Simulation summary

According to GGA-PBEsol, Pb<sub>2</sub>HfSnO<sub>6</sub> (space group P4/mmm, #123) has a calculated minimum direct band gap of 2.392 eV.
At the r²SCAN level, WS<sub>2</sub> (space group P6<sub>3</sub>/mmc, #194) (uniaxially strained by +3% along [11-20]) (remark: doubtful: it includes the strain energy of another functional's geometry) shows an E(ε) − E(0) of 3.929 meV/atom.
At the GGA-PBE level, ordered Mg<sub>0.5</sub>Zn<sub>2.5</sub>As<sub>2</sub> (space group P-42m, #111) (remark: doubtful) shows a D(E) averaged from about 0.2 eV below to about 0.2 eV above E<sub>F</sub> of 0.166 states/eV per atom.
According to GGA-PBE, high-temperature clinoenstatite (MgSiO<sub>3</sub>) (space group C2/c, #15) (+1% axial strain along [100] at fixed cross-section) has an E(ε) − E(0) of 0.483 meV/atom and a longitudinal stress in uniaxial tension (+) or compression (−) of 1.799 GPa.